Computed values

r2SCAN predicts that the (001) surface of scheelite-type sodium perrhenate (5.8 Å thick layer) has a surface energy σ of 0.2 J/m².
LAK predicts that the (100) surface of Al$_3$As$_2$Bi [I$\bar{4}$m2] (4.2 Å thick layer) (remark: doubtful: it includes the strain energy of another functional's geometry) has a surface energy σ of 0.5 J/m².
SCAN predicts that the (11-20) surface of GaAl4P5 [R3m] (7.8 Å film) (remark: doubtful: it includes the strain energy of another functional's geometry) has a surface energy σ of 1.0 J/m².
PBE predicts that the (010) surface of GeSiO4 [Cmmm] (6.1 Å film) has a surface energy σ of 0.7 J/m².
LDA predicts that the (100) surface of vanadium dioxide(R) (11.3 Å thick layer) has a surface energy σ of 1.2 J/m².
PET-MAD-S 1.6 (machine-learned potential) gives the (110) surface of galena (lead(II) sulfide) [Fm$\bar{3}$m] (12.5 Å thick layer) a surface energy σ of 0.3 J/m².
PBEsol gives the (110) surface of B2 IrAl [Pm-3m] (4.2 Å film) a surface energy σ of 2.4 J/m².
r2SCAN gives the (0001) surface of hexagonal sodium antimonide (4.8 Å thick layer) a surface energy σ of 0.3 J/m².
vdW-DF-cx predicts that the (111) surface of antifluorite potassium sulphide (4.2 Å thick layer) (remark: doubtful: it includes the strain energy of another functional's geometry) has a surface energy σ of 0.3 J/m².
PBE predicts that the (110) surface of HfZrCN [P4/mmm] (9.2 Å thick layer) has a surface energy σ of 1.4 J/m².
r²SCAN+rVV10 gives the (100) surface of Nb$_3$B$_2$ [P4/mbm] (9.3 Å thick layer) (remark: doubtful: it includes the strain energy of another functional's geometry) a surface energy σ of 3.5 J/m².
r2SCAN predicts that the (010) surface of PtPdSi$_2$ [Pmc2$_1$] (12.0 Å thick layer) (remark: doubtful: it includes the strain energy of another functional's geometry) has a surface energy σ of 2.1 J/m².
PW91 gives the (100) surface of rutile tin dioxide (7.2 Å thick layer) (remark: doubtful: it includes the strain energy of another functional's geometry) a surface energy σ of 1.1 J/m².
PBE predicts that the (110) surface of CaCl$_2$ (calcium chloride) [Fm$\bar{3}$m] (9.4 Å thick layer) (remark: doubtful: it includes the strain energy of another functional's geometry) has a surface energy σ of 0.2 J/m².
PBEsol gives the (110) surface of rock-salt ZrN [Fm-3m] (9.7 Å film) a surface energy σ of 2.8 J/m².
PBEsol gives the (10-10) surface of BaTl2 [P63/mmc] (18.2 Å film) a surface energy σ of 0.8 J/m².
MACE-MPA-0 (machine-learned potential) predicts that the (11$\bar{2}$0) surface of layered LiTiO$_2$ (4.3 Å thick layer) has a surface energy σ of 1.4 J/m².
PBEsol gives the (100) surface of FeCo$_2$Ni$_2$ [C2/m] (14.2 Å thick layer) a surface energy σ of 2.9 J/m².
PET-OMat-S (machine-learned potential) predicts that the (11$\bar{2}$0) surface of AuNiSb$_2$ [P$\bar{3}$m1] (4.2 Å thick layer) has a surface energy σ of 0.6 J/m².
r2SCAN predicts that the (001) surface of LaNiBN [P4/nmm] (14.7 Å film) has a surface energy σ of 0.9 J/m².
PBEsol gives the (10-10) surface of HfSiC2 [P63mc] (14.6 Å film) (remark: doubtful: it includes the strain energy of another functional's geometry) a surface energy σ of 1.5 J/m².
PBE predicts that the (10-10) surface of PtTe2 [P-3m1] (14.0 Å film) has a surface energy σ of 0.5 J/m².
PBEsol gives the (001) surface of CrFe$_2$ [Fmmm] (17.8 Å thick layer) (remark: not the ground state) a surface energy σ of 2.9 J/m².
PET-OMat-S (machine-learned potential) gives the (10$\bar{1}$0) surface of Mg$_2$SnS$_3$ [P$\bar{3}$m1] (6.6 Å thick layer) a surface energy σ of 0.4 J/m².
LDA gives the (010) surface of IrPtGe2 [Pmn21] (11.0 Å film) a surface energy σ of 2.3 J/m².
PBEsol gives the (010) surface of TiPdSi$_2$ [Pmc2$_1$] (4.8 Å thick layer) a surface energy σ of 1.4 J/m².
PBEsol predicts that the (11-20) surface of Zn2SSe [R3m] (7.8 Å film) has a surface energy σ of 0.4 J/m².
MACE-MPA-0 (machine-learned potential) predicts that the (110) surface of PdAu [Pm$\bar{3}$m] (13.7 Å thick layer) has a surface energy σ of 1.1 J/m².
CHGNet 0.3.0 (machine-learned potential) gives the (001) surface of CdO (cadmium oxide) [P4$_2$/mnm] (3.6 Å thick layer) a surface energy σ of 0.6 J/m². As measured, CdO (Fm-3m) has a mean surface energy of 0.5 J/m² (rough surface enthalpy from heat of dissolution of powder, heat of solution calorimetry).
PET-OMAD-S (machine-learned potential) predicts that the (010) surface of CuGaSSe [Cc] (11.7 Å thick layer) has a surface energy σ of 0.4 J/m².
PBE predicts that the (001) surface of MoSi2-type Au$_2$Al (13.1 Å thick layer) (remark: doubtful: it includes the strain energy of another functional's geometry) has a surface energy σ of 1.1 J/m².
PET-OMat-S (machine-learned potential) predicts that the (010) surface of Pd$_2$SiGe [Pmc2$_1$] (18.5 Å thick layer) has a surface energy σ of 1.3 J/m².